Calculated properties

[TaF<sub>5</sub>(OH)]- in aqueous media (octahedral, S = 0) was studied in B3LYP-D4/C-PCM with 12 explicit outer waters, where its mean bond length from Ta to F equals 1.951 Å, its mean bond length from Ta to hydroxide equals 1.879 Å, its number of hydrogen bonds donated to the outer waters equals 1 and its number of hydrogen bonds accepted from the outer waters equals 4.